Computed values

## VTaSiC3 (space group P3m1), -1% uniaxial strain along [1-100]
DFT-PBEsol results
volume: 11.8 Å³ per atom

## Sr$_{4}$ZnCdSi$_{4}$O$_{2}$S$_{12}$ (space group P$\bar{4}$)
DFT-PBEsol results
static dielectric constant: 8.9

## SrAuTeF (space group P4/nmm)
DFT-HSE06 results
calculated direct band gap: 1.429 eV
hole effective mass (harmonic mean over directions): 0.438 m_0

## Ti$_{3}$STe$_{5}$ (space group P3m1), +1% isotropic strain within the (0001) plane
r2SCAN+D3(BJ) results
(0001) out-of-plane strain: -0.734 %

## Hf4S2Se5Te (space group P3m1)
r2SCAN+D3(BJ) results
volume: 25.0 Å³ per atom

## Pd4Ag2AlZn (space group P4/mmm)
DFT-r2SCAN results
D(E) averaged from about 0.2 eV below to about 0.2 eV above E$_{F}$: 0.250 states/eV per atom
VRH shear modulus G: 53.14 GPa
E$_{Hill}$: 142.2 GPa
elastic constant C$_{11}$: 209.6 GPa
elastic constant C$_{12}$: 103.6 GPa
elastic constant C$_{13}$: 128.3 GPa

## BaYAlO$_{4}$ (space group Imma)
DFT-r2SCAN results
volume: 14.6 Å³ per atom

## V$_{3}$NbAl$_{2}$N$_{2}$ (space group P3m1), -3% isotropic strain within the (11$\bar{2}$0) plane
PBEsol+DMFT results
calculated E$_{gap}$: 0.00 eV

## Cd$_{2}$Hg$_{4}$S$_{3}$Se$_{3}$ (space group P3m1), +1.2% isotropic strain within the (0001) plane
DFT-r2SCAN results
strain energy: 2.027 meV/atom
average in-plane stress (tensile positive): 1.039 GPa

## NaLiRaSnS$_{4}$ (space group I$\bar{4}$)
DFT-r2SCAN results
calculated direct band gap: 3.185 eV

## Ru$_{7}$Rh$_{2}$Ni (space group P3m1), -4.5% isotropic strain within the (0001) plane
DFT-PBEsol results
D(E) averaged from about 0.2 eV below to about 0.2 eV above E$_{F}$: 0.969 states/eV per atom
strain energy: 130.2 meV/atom
average in-plane stress (tensile positive): -39.00 GPa

## WCu$_{5}$ (space group Amm2), -4.5% isotropic strain within the (100) plane
DFT-PBEsol results
volume: 11.6 Å³ per atom

## BiP (space group C2/m), at 0.5 GPa
mBEEF results
D(E) averaged from about 0.2 eV below to about 0.2 eV above E$_{F}$: 0.217 states/eV per atom

## Rb$_{3}$KIn$_{4}$As$_{4}$H$_{4}$ (space group R3m)
DFT-r2SCAN results
volume: 26.2 Å³ per atom

## Zn2GeSiAs4 (space group I-42m)
MACE-MPA-0 (machine-learned potential) results
elastic constant C$_{44}$: 36.81 GPa
ν (Hill average): 0.312
isotropic aggregate V$_{P}$: 4.571 km/s
polycrystalline transverse sound velocity: 2.388 km/s
θ$_{D}$ from the mean sound velocity: 279.9 K

## Fe$_{3}$Pt$_{2}$Ni (space group C2/m), at p = 9 GPa
WC results
D(E) averaged from about 0.2 eV below to about 0.2 eV above E$_{F}$: 0.731 states/eV per atom
spin polarization near E$_{F}$: -37.11 %
largest single-site spin moment (m$_{max}$): 2.715 μB